Computed values

At the r²SCAN level, monoclinic ordered Ta0.25Nb0.75P in Cc (ordering with Cc symmetry, 38% of pairs unlike) (remark: doubtful: it includes the strain energy of another functional's geometry) shows an energy relative to the C2 order of 0.028 meV/atom.